MnFe7N2 (P4/mmm), neutral N vacancy, 40-atom cell by DFT-PBE -> average outward movement of the atoms coordinating the defect site -0.099 angstrom, maximum host-atom displacement 0.238 angstrom
MnPtGa (P63/mmc), neutral Mn-on-Ga antisite, 36-atom cell by DFT-PBEsol -> average outward movement of the atoms coordinating the defect site 0.008 angstrom, maximum host-atom displacement 0.015 angstrom
Ga3Al2P5 (Cm), neutral Ga-on-Al antisite (site 2 of 2), 30-atom cell by DFT-PBE -> average outward movement of the atoms coordinating the defect site 0.006 angstrom, maximum host-atom displacement 0.006 angstrom
ordered In$_{1.5}$Al$_{0.5}$O$_{3}$ (R3, No. 146), neutral O vacancy (VO) (site 1 of 2), simulation box of 40 atoms by DFT-PBE -> average outward movement of the atoms coordinating the defect site -0.066 angstrom, maximum host-atom displacement 0.368 angstrom
Ba$_{3}$ZrSn$_{2}$O$_{9}$ (P4/mmm, No. 123), neutral Zr-on-Ba antisite (ZrBa) (site 1 of 2), simulation box of 30 atoms by DFT-PBEsol -> average outward movement of the atoms coordinating the defect site -0.142 angstrom, maximum host-atom displacement 1.154 angstrom
ordered InTe$_{0.25}$Se$_{0.5}$S$_{0.25}$ (P3m1, No. 156), neutral S-on-Te antisite (STe), simulation box of 32 atoms by PBE+D3(BJ) -> average outward movement of the atoms coordinating the defect site -0.076 angstrom, maximum host-atom displacement 0.076 angstrom
Sc3InN4 (Pm-3m), neutral In-on-Sc antisite, 32-atom cell by DFT (LDA) -> average outward movement of the atoms coordinating the defect site 0.055 angstrom, maximum host-atom displacement 0.085 angstrom
Ta3TiC4 (Pm-3m), neutral C vacancy (next to 6 Ta), 32-atom cell by DFT-PBE -> average outward movement of the atoms coordinating the defect site 0.091 angstrom, maximum host-atom displacement 0.091 angstrom
D03-ordered Fe$_{3}$Al, neutral Al vacancy (VAl), simulation box of 32 atoms by DFT-PBEsol -> average outward movement of the atoms coordinating the defect site -0.202 angstrom, maximum host-atom displacement 0.202 angstrom
ordered SnSSe$_{0.5}$Te$_{0.5}$ (P3m1, No. 156), neutral Se vacancy (VSe), simulation box of 24 atoms by PBE+D3(BJ) -> average outward movement of the atoms coordinating the defect site 0.002 angstrom, maximum host-atom displacement 0.633 angstrom
YLu$_{2}$F$_{9}$ (P$\bar{3}$m1, No. 164), neutral F vacancy (VF) (site 1 of 5), simulation box of 36 atoms by DFT-PBEsol -> average outward movement of the atoms coordinating the defect site -0.057 angstrom, maximum host-atom displacement 0.099 angstrom
GaAlO$_{3}$ (Cm, No. 8), neutral O vacancy (VO) (next to 1 Al and 3 Ga), simulation box of 30 atoms by DFT-PBEsol -> average outward movement of the atoms coordinating the defect site -0.054 angstrom, maximum host-atom displacement 0.386 angstrom